rhodium nickel germanide Rh4Ni3Ge in I4/mmm, no. 139 by PBEsol → formation energy per atom -0.11 eV atom⁻¹
iron palladium oxide FePd2O6 in P-31m, no. 162, sheet, 2-layer by v2-sregTM → net magnetization 0.22 Bohr magnetons per atom
LaPdNiGe2 in P4/nmm, (100) surface, 4.2 Å film by SOGGA → vacuum work function 3.95 eV
titanium chromium oxide TiCr2O6 in P-31m, no. 162 by MS2 → net magnetization 0.44 Bohr magnetons per atom
iron nickel silicide FeNi14Si in P4/mmm, no. 123, neutral nickel monovacancy (V_Ni) (site 4 of 5), 32-atom supercell, elemental reference states by r2SCAN → defect formation enthalpy ΔHf 1.26 eV
BSF in P21/m by LDA → calculated widest DOS gap near the Fermi level EF 2.969 eV, calculated HOMO-LUMO gap 2.969 eV
SiC in P3m1, Ru substituting for Si (site 5 of 5), 1 in 20 by DD-PBE0 → calculated widest DOS gap near the Fermi level EF 1.434 eV, calculated HOMO-LUMO gap 1.434 eV; vs lab value: undoped SiC (4H, P63mc): band gap 3.25 eV (300 K)
sodium lithium beryllium phosphide NaLiBe2P2 in P-3m1, no. 164, neutral sodium monovacancy (V_Na), 54-atom supercell, elemental reference states by PBEsol → defect formation enthalpy ΔHf 2.26 eV